Calculated properties

DFT-PBEsol run on (2×1) phase of H-covered Si(001), band of the scissor of SiH2 bonded to two Si (2 modes per cell) at the reacting site before the step H* + H* → H2(g) (with both atoms from the first of two neighbouring top atoms that aren't dimerised (SiH-H and SiH-H); each site atom also has an outer H), 2.4 nm² supercell finished: harmonic wavenumber (intensity-weighted mean) = 852 cm-1